Simulation summary

intermetallic Rh₅CoAl₄ (No. 123); vdW-DF (remark: doubtful: it includes the strain energy of another functional's geometry); heat of formation: -0.76 eV/atom
Zn₂GeO₄ (No. 141), Bi_{Ge} center, 1 in 4; LDA (remark: doubtful); calculated max. energy gap near E_F: 0.347 eV [measured: undoped Zn2GeO4 (R-3): band gap = 4.68 eV]
PuPt2 (Fd-3m), neutral Pu vacancy, 24-atom cell; r2SCAN; density of states N(E) averaged over approximately E_F ± 0.4 eV: 1.316 states/eV per atom; spin polarisation in the vicinity of the Fermi level: 58.27 %; net spin magnetic moment per cell: 36.45 μB; largest local magnetic moment (spin contribution): 5.195 μB
intermetallic VPd₇ (No. 139), (100)-oriented surface, 3.9 Å film; r2SCAN+rVV10; E_vac − E_F: 4.92 eV
intermetallic NbW, thin (111)-oriented layer, about 7 Å thick; LDA; density of states N(E) averaged over approximately E_F ± 0.2 eV: 1.102 states/eV per atom
zirconium palladium selenide (Zr₆PdSe₂) (No. 189); r2SCAN; heat of formation: -0.82 eV/atom
ordered Ga₃.₅Al₀.₅N₃P (No. 6), Oᵢ⁰ center, 32-atom cell; r2SCAN+rVV10; calculated max. energy gap near E_F: 0.308 eV; calculated HOMO-LUMO energy gap ΔE_HL: 0.117 eV
Sb₆Se₄S₂Te₃ (No. 2); rev-vdW-DF2; heat of formation: -0.20 eV/atom